{"compound": "HfTiSe4 (hafnium titanium selenide)", "space_group": "P21, monoclinic", "method": "PBEsol", "V/N [Å^3/atom]": 21.2}